[DFT (r2SCAN)] amorphous Ga-Zn oxide (Ga:Zn = 1:5), O atom (of those within 4 Å) whose 1s level changes most at an O vacancy holding one H (charge +1) (remark: such values missed their lab check; a learned potential made the glass; some sites include a lasting rearrangement of the glass): size of the quadrupole coupling C_Q of ¹⁷O (mean over 22 sites) = 3.93 MHz, size of the quadrupole coupling C_Q of ¹⁷O (lowest of 22 sites) = 1.68 MHz, size of the quadrupole coupling C_Q of ¹⁷O (highest of 22 sites) = 6.14 MHz, scatter (1σ) of the size of the quadrupole coupling C_Q of ¹⁷O (over 22 sites) = 1.26 MHz, size of the quadrupole coupling C_Q of ¹⁷O (mean over the 7 sites where it's bonded to 1 Ga and 2 Zn) = 5.08 MHz, size of the quadrupole coupling C_Q of ¹⁷O (mean over the 7 sites where it's bonded to 1 Ga and 3 Zn) = 2.85 MHz
[LAK on r2SCAN geometries] low-density amorphous InGaZnO4 (5.24 g/cm³), O atom (of those within 4 Å) whose 1s level changes most at an O vacancy holding one H (charge -1; with two electrons trapped on metals) (remark: such values missed their lab check; a learned potential made the glass; some sites may ionize in a larger cell; some sites include a lasting rearrangement of the glass; most sites are probably less stable than at charge +1): size of the quadrupole coupling C_Q of ¹⁷O (mean over the 4 sites where it's bonded to 2 In and 1 Ga) = 4.71 MHz, size of the quadrupole coupling C_Q of ¹⁷O (mean over the 4 sites where it's bonded to 2 In and 2 Zn) = 2.33 MHz, size of the quadrupole coupling C_Q of ¹⁷O (mean over the 5 sites where it's bonded to 1 In, 1 Ga and 1 Zn) = 4.39 MHz
[HSE06 on r2SCAN geometries] amorphous In-Ga-Zn oxide (In:Ga:Zn = 1:1:2), hydroxyl's O at interstitial H (charge +1) (remark: such values missed their lab check; a learned potential made the glass; some sites include a lasting rearrangement of the glass): size of the quadrupole coupling C_Q of ¹⁷O (mean over 34 sites) = 5.56 MHz, size of the quadrupole coupling C_Q of ¹⁷O (lowest of 34 sites) = 2.65 MHz, size of the quadrupole coupling C_Q of ¹⁷O (highest of 34 sites) = 7.83 MHz, scatter (1σ) of the size of the quadrupole coupling C_Q of ¹⁷O (over 34 sites) = 1.20 MHz, size of the quadrupole coupling C_Q of ¹⁷O (mean over the 7 sites where it's bonded to 2 In and 1 Zn) = 5.36 MHz